Si(111):Cl with a single Cl on every topmost Si atom, C atom (in C2H6Al; bonded to 3 H and Al; one of 2 alike) of reacted AlMe3 (split into C2H6AlCl (with Cl from the slab, with no bond to the surface) and CH3 (on Si)), coverage 0.87 per nm²; PBEsol ΔSCF on r2SCAN+rVV10 geometries (remark: its lab check passed, but had no case like this; other products may be lower); C 1s binding energy (referenced to the vacuum level of the adsorbate-free surface, calibrated to one measured line) 288.74 eV
OH-terminated m-HfO2(-111) (terminal OH: 2.3 nm⁻², bridging OH: 2.3 nm⁻²), C atom (bonded to 3 H and C; one of 3 alike) of intact adsorbed NEt3, coverage 0.76 per nm²; PBEsol ΔSCF on r2SCAN+rVV10 geometries (remark: its lab check passed, but had no case like this); C 1s binding energy (referenced to the vacuum level of the adsorbate-free surface, calibrated to one measured line) 290.26 eV
α-cristobalite SiO2(101) surface with 4.9 single silanol groups per nm², C atom (in C6H19GaHfN3O2; bonded to 3 H and N; one of 6 alike) of the adsorbed product of the step Ga-O-H* + Hf(NMe2)4 → Ga-O-Hf(NMe2)3* + HNMe2 (earlier: GaMe3 binds at O-H and loses Me as CH4, then H2O replaces the grafted group's Me with OH, releasing CH4 (twice)), coverage 0.61 per nm²; r2SCAN ΔSCF on r2SCAN+rVV10 geometries (remark: its lab check passed, but had no case like this; the product may have lower forms); C 1s binding energy (referenced to the vacuum level of the adsorbate-free surface, calibrated to one measured line) 291.19 eV
a-Si3N4 with 4.3 NH2/nm² and 4.3 NH/nm², C atom (in C2H4O; bonded to H, O and C, and to N of the surface) of reacted MeCHO (inserted into a surface Si-N bond), coverage 0.86 per nm²; PBEsol ΔSCF on r2SCAN+rVV10 geometries (remark: its lab check passed, but had no case like this; one small patch, and a learned potential made the glass; the surface is metastable, as it has a lower form; other products may be lower); C 1s binding energy (referenced to the vacuum level of the adsorbate-free surface, calibrated to one measured line) 291.06 eV
hydroxylated α-Al2O3(0001) slab carrying 15.3 bridging OH groups per square nanometer of surface, C atom (in C12H27HfO3; bonded to 3 H and C; one of 9 alike) of the adsorbed product of the step O-H* + Hf(OtBu)4 → O-Hf(OtBu)3* + tBuOH, coverage 0.73 per nm²; PBEsol ΔSCF on r2SCAN+rVV10 geometries (remark: its lab check passed, but had no case like this; the product may have lower forms); C 1s binding energy (referenced to the vacuum level of the adsorbate-free surface, calibrated to one measured line) 288.73 eV
clean (0001) surface of ruthenium, C atom (bonded to F and 2 C, and to Ru of the surface; C-F 1.41 Å, C-C 1.44 to 1.47 Å, C-surface Ru 2.14 Å) of intact adsorbed hexafluorobutadiene, coverage 0.99 per nm²; RPBE ΔSCF on r2SCAN+rVV10 geometries (remark: its lab check passed, but had no case like this); Fermi-referenced C 1s XPS binding energy calibrated to a single measured peak 286.08 eV
clean (111) surface of iridium, C atom (bonded to O and W, and to Ir of the surface; one of 2 alike) of intact adsorbed W(CO)6, coverage 0.98 per nm²; RPBE ΔSCF on r2SCAN+rVV10 geometries (remark: its lab check passed, but had no case like this; at best metastable, as a reacted form is lower); Fermi-referenced C 1s XPS binding energy calibrated to a single measured peak 285.36 eV
clean TiN(100), C atom (bonded to 3 H and C) of intact adsorbed EtCOOH, coverage 0.86 per nm²; r2SCAN ΔSCF on r2SCAN+rVV10 geometries (remark: its lab check passed, but had no case like this; at best metastable, as a reacted form is lower; the hole is probably overscreened in this small cell; a charge-transfer final state, so the main line may lie higher); Fermi-referenced C 1s XPS binding energy calibrated to a single measured peak 286.83 eV
clean (110) surface of molybdenum, C atom (bonded to 3 F and C; C-F 1.33 to 1.38 Å, C-C 1.50 Å) of intact adsorbed hexafluoroacetylacetone (enol), coverage 0.89 per nm²; r2SCAN ΔSCF on r2SCAN+rVV10 geometries (remark: its lab check passed, but had no case like this); Fermi-referenced C 1s XPS binding energy calibrated to a single measured peak 291.95 eV